DFT results

A neutral Hg monovacancy (site 3 of 6) in Hg6Se5Te (No. 156) (36-atom cell) was studied in r2SCAN+D3(BJ)-ATM, where its maximum atom-resolved spin moment equals 0.000 Bohr magnetons.